Calculated properties

HSE06 at r2SCAN's lattice predicts that Be_Al in 2H-AlN (charge 0, C3v symmetry, atom: the defect's Be, with 3 N as neighbours) has an Einstein wavenumber ν̃_E in the stiffest direction with the remaining atoms held fixed of 655 cm-1.
RPBE at r2SCAN's lattice predicts that the Vac_C-F_C complex in 4H-SiC (4H polytype, charge +2, C1 symmetry, atom: the defect's F, with 2 Si as neighbours) has an Einstein frequency along the stiffest axis (all other atoms fixed, 96-site supercell, single k-point) of 290 cm-1.
DFT (r2SCAN) predicts that the Vac_W-P_Se complex in 2H-WSe2 (space group No. 194) (2H polytype, at the measured lattice, charge -2, C1 but nearly Cs symmetry, atom: the defect's P, with 1 Se and 2 W as neighbours) (remark: the ground state's spin is unsure; may depend on the cell's size and k-points) has an Einstein wavenumber ν̃_E in the stiffest direction with the remaining atoms held fixed of 370 cm-1, a middle principal Einstein frequency of the atom with the rest of the lattice held fixed of 302 cm-1 and a lowest vibrational wavenumber from the single-atom partial Hessian (all other atoms frozen) of 176 cm-1.